Calculated properties

Formula  Symmetry  System  Method  Work function [eV]
(001) YPt5Al surface  P4/mmm, #123  -  r2SCAN  4.46
(20-21) KPt5 surface  P6/mmm, #191  -  r2SCAN  4.33
(110) Y2MgCu2 surface  P4/mbm, #127  -  r2SCAN  3.46
(21-30) Sc2CoAl3 surface  P63/mmc, #194  -  r2SCAN  3.76
(010) Sr2Ag5Sn3 surface  Ibam, #72  -  r2SCAN  3.88
(111) Ni17B8 surface  Fm-3m, #225  spin polarization neglected  r2SCAN  4.48
(111) TiNb2Co2NiSi3 surface  Pnma, #62  spin polarization neglected  r2SCAN  4.28
ScZr2Ni2  R-3  (3-1-21) surface, no spin  r2SCAN  3.77
(010) LiFeO2 surface  Cmc21, #36  -  r2SCAN  4.35
TaNi2Ru  Cmcm  (001) surface  r2SCAN  4.97
(010) Sr3La4Ge13 surface  Cmcm, #63  -  r2SCAN  1.95
Nb12O29  C2/m  (001) surface  r2SCAN  3.27